Calculated properties

When a tin dopant on an arsenic site (Sn_As) in TiBaAs2O8 (space group P-3) (1 of 6 replaced) is calculated with r²SCAN, the net magnetic moment of the simulation cell (spin only) is 1 μ_B and the max. atomic spin moment m_s is 0.613 μ_B.